trigonal NbVS3Te (P3m1)
functional: LDA (VWN)
net spin moment: 0.11 μB/atom

hexagonal Mn2SbPb (P-6m2), biaxial ε∥ = -1%, (0001) plane
functional: PBE
net spin moment: 1.60 μB/atom

Co3Pd (C2/m), +1.5% biaxial strain in the (001) plane, other dimensions held
functional: PBEsol
net spin moment: 1.37 μB/atom

rhombohedral BiPCr2O6 (R3)
functional: r2SCAN
remark: not the ground state
net spin moment: 0.60 μB/atom

hexagonal Cs3Fe2ZnF9 (P63/mmc)
functional: r2SCAN
net spin moment: 0.00 μB/atom

GeMnO3 (R-3)
functional: r2SCAN
net spin moment: 0.60 μB/atom

rhombohedral Mn2Co4GeSb (R-3m)
functional: PBEsol
net spin moment: 1.36 μB/atom

hexagonal NbCrN2 (P-6m2), in the unit cell of NbVN2
functional: LAK
net spin moment: 0.25 μB/atom